Computed values

An O atom (neighbours Zn at 2.02 Å (which has 4 O), In at 2.04 Å (5 O), Zn at 2.11 Å (5 O), In at 2.12 Å (6 O)) in a-In–Ga–Zn–O with cation ratio In:Ga:Zn = 4:2:3 (defect-free, quenched sample 1) was studied in r²SCAN (remark: not checked against measurements; a learned potential made the glass), where its initial-state O 1s binding-energy shift (relative to its element's mean in the defect-free film) equals -0.68 eV. One impact of a neutral 15 eV Ar atom on amorphous SiO2 with a free OH surface concentration of 1.4 × 10¹⁴ cm⁻² (incident along the normal, aimed at a point 0.1 Å from the highest Si atom, on a line that passes 1.28 Å from O at the top and 1.96 Å from H 0.1 Å above the top, slab at 0 K, depths below the host's highest atom, negative above it) was studied in r2SCAN molecular dynamics (remark: one trajectory, not a mean; a learned potential made the glass), where its distance from the projectile to its nearest atom (at 1.3 fs) equals 3.35 Å, its distance from the projectile to its nearest atom (at 8.8 fs) equals 2.77 Å, its distance from the projectile to its nearest atom (at 16.3 fs) equals 2.26 Å, its distance from the projectile to its nearest atom (at 25.3 fs) equals 1.98 Å, its distance from the projectile to its nearest atom (at 35.8 fs) equals 1.76 Å and its distance from the projectile to its nearest atom (at 40.3 fs) equals 1.81 Å.